DFT results

[r2SCAN+rVV10] ThHf8Se18 [No. 166]: bulk elastic modulus = 34 GPa
[Boltzmann equation in r2SCAN] ZrGeO4 [No. 141], temperature: 300: orientation-averaged phonon thermal conductivity at room temperature from r²SCAN Boltzmann transport calculations = 13.83 W m-1 K-1, minimum over directions of the lattice thermal conductivity κl at room temperature from r2SCAN Boltzmann transport = 13.01 W m-1 K-1, r2SCAN Boltzmann-transport lattice thermal conductivity anisotropy (highest/lowest direction) at room temperature = 1.19, average phonon linewidth-to-frequency ratio at room temperature from the Boltzmann transport equation with r2SCAN = 1.40 %, relative coherence contribution to the lattice thermal conductivity at room temperature (BTE, r2SCAN) = 4.00 %
[hybrid DFT (HSE06)] LiInO2 [No. 166]: magnetic moment = 0.00 μB per atom
[Boltzmann equation in PET-MAD, on a structure that the potential relaxed and DFT didn't] TlCuCd2Sb2S6 [No. 121], temperature: 300: relative weight of the Wigner coherence term in κ_lat at room temperature (BTE with an ML interatomic potential) = 35.62 %, four-phonon scattering fraction for heat-carrying phonons at room temperature (BTE, MLIP) = 14.0 %, phonon mean free path at which the normalized cumulative κL reaches 0.5 (BTE with an MLFF, T = 300 K) = 5.0 nm, lattice thermal conductivity along the a axis at room temperature from the Boltzmann transport equation with a machine learning interatomic potential = 0.50 W m-1 K-1, MLIP-BTE κl ∥ b at room temperature = 0.50 W m-1 K-1, lattice thermal conductivity along [001] at room temperature obtained by solving the BTE with MLIP force constants = 0.42 W m-1 K-1
[hybrid DFT (HSE06)] Cs6PdTa4Cl4F24 [No. 2]: calculated electronic band gap = 3.45 eV
[DFT-PBEsol] LiB [No. 51]: atomic volume = 14.2 Å3/atom
[DFT (r2SCAN)] NaSn6As7 [No. 148]: bulk elastic modulus = 63 GPa
[r2SCAN+rVV10] AlSi8C8N [P3m1]: density = 3.23 g/cm^3, energy of cohesion = 6.50 eV/atom